DFT results

Ti (space group P63/mmc), Ca on Ti's site at the top of the slip by 1/3[-12-10] on (10-10) / DFT-r2SCAN (remark: this method probably overstates the magnetism) / magnetic moment of Ca at the site nearest the fault plane: 0.05 μ_B / magnetic moment of the calcium atom at a site remote from the fault plane: 0.00 μ_B
Zr (space group P63/mmc), calcium diffusing by the vacancy mechanism, on Zr's site, paired with a vacancy of Zr / DFT-r2SCAN / local magnetic moment on Ca in the transition state: 0 μ_B / saddle-point relaxation volume: -3.6 Å³ / d_min(Ca-Zr) at the TS: 3.19 Å